With DFT (r2SCAN), we obtain for Mg2HfZn6 (space group Immm) an absorption of a small sphere in water (400 to 700 nm) of 12 μm²/μm³ and an absorption of a small sphere in water (700 to 1350 nm) of 3.1 μm²/μm³.
With DFT (r2SCAN), we obtain for BaPdAu2 (space group R-3m) an absorption of a small sphere in water (400 to 700 nm) of 21 μm²/μm³ and an absorption of a small sphere in water (700 to 1350 nm) of 8.0 μm²/μm³.
With DFT (r2SCAN), we obtain for Fe2AuAl3 (space group P4/mmm) an absorption of a small sphere in water (400 to 700 nm) of 17 μm²/μm³ and an absorption of a small sphere in water (700 to 1350 nm) of 4.8 μm²/μm³.
With DFT (r2SCAN), we obtain for PuGa6 (space group P4/nbm) an absorption of a small sphere in water (400 to 700 nm) of 8.9 μm²/μm³ and an absorption of a small sphere in water (700 to 1350 nm) of 3.2 μm²/μm³.
With DFT (r2SCAN), we obtain for Mg6Au5As (space group Immm) an absorption of a small sphere in water (400 to 700 nm) of 13 μm²/μm³ and an absorption of a small sphere in water (700 to 1350 nm) of 2.0 μm²/μm³.
With DFT (r2SCAN), we obtain for Sr2Zn4InSi3 (space group P-4m2) an absorption of a small sphere in water (400 to 700 nm) of 10 μm²/μm³ and an absorption of a small sphere in water (700 to 1350 nm) of 6.9 μm²/μm³.
With DFT (r2SCAN), we obtain for FePdSi (space group P4/nmm) an absorption of a small sphere in water (400 to 700 nm) of 16 μm²/μm³ and an absorption of a small sphere in water (700 to 1350 nm) of 5.2 μm²/μm³.
Calculations on Pd4Cu2Zn3 (space group P-3m1) with DFT (r2SCAN) yield an absorption of a small sphere in water (400 to 700 nm) of 23 μm²/μm³ and an absorption of a small sphere in water (700 to 1350 nm) of 4.3 μm²/μm³.
Calculations on NbAl (space group P21/m) with DFT (r2SCAN) yield an absorption of a small sphere in water (400 to 700 nm) of 11 μm²/μm³ and an absorption of a small sphere in water (700 to 1350 nm) of 4.8 μm²/μm³.
Calculations on HfMnAs2 (space group P-3m1) with DFT (r2SCAN) yield an absorption of a small sphere in water (400 to 700 nm) of 17 μm²/μm³ and an absorption of a small sphere in water (700 to 1350 nm) of 5.7 μm²/μm³.
With DFT (r2SCAN), we obtain for SrCoAl6 (space group P4/mmm) an absorption of a small sphere in water (400 to 700 nm) of 13 μm²/μm³ and an absorption of a small sphere in water (700 to 1350 nm) of 8.1 μm²/μm³.
With DFT (r2SCAN), we obtain for Ni2RuAl3 (space group P4/mmm) an absorption of a small sphere in water (400 to 700 nm) of 23 μm²/μm³ and an absorption of a small sphere in water (700 to 1350 nm) of 6.7 μm²/μm³.
Calculations on La2Pd2In (space group Cmmm) with DFT (r2SCAN) yield an absorption of a small sphere in water (400 to 700 nm) of 19 μm²/μm³ and an absorption of a small sphere in water (700 to 1350 nm) of 6.5 μm²/μm³.
Calculations on MgIr5Zn6 (space group Immm) with DFT (r2SCAN) yield an absorption of a small sphere in water (400 to 700 nm) of 18 μm²/μm³ and an absorption of a small sphere in water (700 to 1350 nm) of 4.9 μm²/μm³.
Calculations on CaAg4Si2 (space group Cmmm) with DFT (r2SCAN) yield an absorption of a small sphere in water (400 to 700 nm) of 24 μm²/μm³ and an absorption of a small sphere in water (700 to 1350 nm) of 7.5 μm²/μm³.
Calculations on LaPtCuAl5 (space group Imm2) with DFT (r2SCAN) yield an absorption of a small sphere in water (400 to 700 nm) of 12 μm²/μm³ and an absorption of a small sphere in water (700 to 1350 nm) of 4.7 μm²/μm³.
With DFT (r2SCAN), we obtain for FeCoAlSi (space group F-43m) an absorption of a small sphere in water (400 to 700 nm) of 15 μm²/μm³ and an absorption of a small sphere in water (700 to 1350 nm) of 5.9 μm²/μm³.
Calculations on LuNiGe2 (space group Immm) with DFT (r2SCAN) yield an absorption of a small sphere in water (400 to 700 nm) of 13 μm²/μm³ and an absorption of a small sphere in water (700 to 1350 nm) of 5.7 μm²/μm³.
Calculations on Ti3PdAl2C (space group Fd-3m) with DFT (r2SCAN) yield an absorption of a small sphere in water (400 to 700 nm) of 16 μm²/μm³ and an absorption of a small sphere in water (700 to 1350 nm) of 5.2 μm²/μm³.
Calculations on Sc2WRu3 (space group P-3m1) with DFT (r2SCAN) yield an absorption of a small sphere in water (400 to 700 nm) of 8.4 μm²/μm³ and an absorption of a small sphere in water (700 to 1350 nm) of 3.3 μm²/μm³.
Calculations on ordered Ba0.5Sr0.5Ga2 (space group P6/mmm) with DFT (r2SCAN) yield an absorption of a small sphere in water (400 to 700 nm) of 15 μm²/μm³ and an absorption of a small sphere in water (700 to 1350 nm) of 5.7 μm²/μm³.
With r²SCAN+rVV10, we obtain for LaInBi2 (space group P4/mmm) an absorption of a small sphere in water (400 to 700 nm) of 17 μm²/μm³ and an absorption of a small sphere in water (700 to 1350 nm) of 3.3 μm²/μm³.
With DFT (r2SCAN), we obtain for CaRhPdGe2 (space group I-4m2) an absorption of a small sphere in water (400 to 700 nm) of 23 μm²/μm³ and an absorption of a small sphere in water (700 to 1350 nm) of 6.5 μm²/μm³.
With DFT (r2SCAN), we obtain for BaInSn3 (space group Cmcm) an absorption of a small sphere in water (400 to 700 nm) of 12 μm²/μm³ and an absorption of a small sphere in water (700 to 1350 nm) of 4.3 μm²/μm³.
Calculations on Sr2Zn2Al (space group Immm) with DFT (r2SCAN) yield an absorption of a small sphere in water (400 to 700 nm) of 22 μm²/μm³ and an absorption of a small sphere in water (700 to 1350 nm) of 5.2 μm²/μm³.
With DFT (r2SCAN), we obtain for SrAu5In2 (space group Immm) an absorption of a small sphere in water (400 to 700 nm) of 22 μm²/μm³ and an absorption of a small sphere in water (700 to 1350 nm) of 3.9 μm²/μm³.
With DFT (r2SCAN), we obtain for Fe2CoAl (space group P4mm) an absorption of a small sphere in water (400 to 700 nm) of 12 μm²/μm³ and an absorption of a small sphere in water (700 to 1350 nm) of 4.0 μm²/μm³.
Calculations on Ca3LaS4 (space group Cmmm) with DFT (r2SCAN) yield an absorption of a small sphere in water (400 to 700 nm) of 3.4 μm²/μm³ and an absorption of a small sphere in water (700 to 1350 nm) of 25 μm²/μm³.
Calculations on BaNiO3-type barium zirconium selenide with r²SCAN+rVV10 yield an absorption of a small sphere in water (400 to 700 nm) of 9.7 μm²/μm³ and an absorption of a small sphere in water (700 to 1350 nm) of 4.4 μm²/μm³.
Calculations on V3WFe2 (space group P4/mmm) with DFT (r2SCAN) yield an absorption of a small sphere in water (400 to 700 nm) of 10 μm²/μm³ and an absorption of a small sphere in water (700 to 1350 nm) of 4.4 μm²/μm³.
With DFT (r2SCAN), we obtain for La5Sn3Br (space group P63/mcm) an absorption of a small sphere in water (400 to 700 nm) of 17 μm²/μm³ and an absorption of a small sphere in water (700 to 1350 nm) of 5.8 μm²/μm³.
Calculations on Sc2GaAl2 (space group Amm2) with DFT (r2SCAN) yield an absorption of a small sphere in water (400 to 700 nm) of 14 μm²/μm³ and an absorption of a small sphere in water (700 to 1350 nm) of 5.2 μm²/μm³.